Task: estimate the r2SCAN+U+rVV10 result for a (100) slab of Mn<sub>3</sub>Ni<sub>2</sub>O<sub>8</sub> in C2/m.
Answer: semilocal electron affinity 3.99 eV and semilocal ionisation energy 5.83 eV

Measurements on BaF2 (Fm-3m) find a density of 4.89 g/cm³ (printed as specific gravity) and a cohesive energy of 5.29 eV per atom (fluorite).
Task: estimate the r2SCAN+rVV10 result for fluorite-type BaF<sub>2</sub>.
Answer: density 4.97 g/cm³ and cohesive energy 5.56 eV/atom

Task: estimate the r2SCAN+rVV10 result for K3SbTe3 in P213.
Answer: calculated band gap 1.95 eV

Task: estimate the r²SCAN result for Ga<sub>3</sub>Ni<sub>5</sub> in Cmmm.
Answer: calculated band gap 0.00 eV